Simulation summary

r²SCAN+rVV10 predicts that the band of the rock of CH3 bonded to Hf (the lower in wavenumber of 2 such; one mode per cell) at the reacting site after the step O-H* + HfCp2Me2 → O-Hf(C5H5)2Me* + CH4 on (101) surface of α-cristobalite SiO2 with 4.9 Q³ silanols/nm² (cell covering 1.6 square nanometres) (remark: not checked against measurements; the product may have lower forms; less sure, as it couples to atoms that were held) has an IR intensity per cell from the dynamic dipole normal to the surface of 5.4 km/mol.
DFT-PBEsol gives the band of the O-H stretch of OH bonded to Hf (one mode per cell) at the reacting site before the step OH* + EtSH → SEt* + H2O on hydroxylated (-111) face of monoclinic-phase HfO2 with singly coordinated OH at 2.3 nm⁻² and bridging OH at 2.3 nm⁻² (cell covering 1.3 square nanometres) (remark: not checked against measurements) an IR intensity per cell from the dynamic dipole normal to the surface of 10 km/mol.